Simulation summary

K2NaPtGe4 (Pmmn, #59) was studied in r²SCAN+rVV10, where its maximum plasma frequency equals 3.76 eV and its plasma frequency anisotropy ωp,max/ωp,mid equals 1.0.
NdOs4B4 (P42/n, #86) was studied in r²SCAN+rVV10, where its maximum plasma frequency equals 2.12 eV and its plasma frequency anisotropy ωp,max/ωp,mid equals 1.1.
Within r²SCAN+rVV10, K2PdAs (Cmcm) is found to have a maximum plasma frequency of 3.32 eV and a plasma frequency anisotropy ωp,max/ωp,mid of 3.0.
La4Y2B2N7 (C2/m, #12) was studied in r²SCAN+rVV10, where its maximum plasma frequency equals 2.44 eV and its plasma frequency anisotropy ωp,max/ωp,mid equals 2.0.
Within r²SCAN+rVV10, Y8C3I9 (C2/m, #12) is found to have a maximum plasma frequency of 2.16 eV and a plasma frequency anisotropy ωp,max/ωp,mid of 2.7.
Zr5InSb2 (I4/mcm, #140) was studied in r²SCAN+rVV10, where its maximum plasma frequency equals 3.85 eV and its plasma frequency anisotropy ωp,max/ωp,mid equals 2.3.
Within r²SCAN+rVV10, NdIr4B4 (P42/n, #86) is found to have a maximum plasma frequency of 3.59 eV and a plasma frequency anisotropy ωp,max/ωp,mid of 2.1.
V3AsN (Cmcm) was studied in r²SCAN+rVV10, where its maximum plasma frequency equals 3.18 eV and its plasma frequency anisotropy ωp,max/ωp,mid equals 1.0.
Within r²SCAN+rVV10, Th2AlH4 (I4/mcm, #140) is found to have a maximum plasma frequency of 4.03 eV and a plasma frequency anisotropy ωp,max/ωp,mid of 1.3.
Within r²SCAN+rVV10, La3Ge2Cl3 (C2/m) is found to have a maximum plasma frequency of 3.13 eV and a plasma frequency anisotropy ωp,max/ωp,mid of 3.6.
ThIr2PtB2 (Cmmm, #65) was studied in r²SCAN+rVV10, where its maximum plasma frequency equals 8.25 eV and its plasma frequency anisotropy ωp,max/ωp,mid equals 2.3.
Within r²SCAN+rVV10, La6Ge3I5 (C2/m) is found to have a maximum plasma frequency of 2.21 eV and a plasma frequency anisotropy ωp,max/ωp,mid of 1.2.
ordered Hf0.75Zr2.25O (R32, #155) was studied in r²SCAN+rVV10, where its maximum plasma frequency equals 2.17 eV and its plasma frequency anisotropy ωp,max/ωp,mid equals 1.6.
Within r²SCAN+rVV10, Zr3O (R-3c, #167) is found to have a maximum plasma frequency of 2.71 eV and a plasma frequency anisotropy ωp,max/ωp,mid of 1.5.
Within r²SCAN+rVV10, W3NiB3 (Cmcm, #63) is found to have a maximum plasma frequency of 4.42 eV and a plasma frequency anisotropy ωp,max/ωp,mid of 1.0.
Within r²SCAN+rVV10, ZrIrSn (P-62m, #189) is found to have a maximum plasma frequency of 4.79 eV and a plasma frequency anisotropy ωp,max/ωp,mid of 5.8.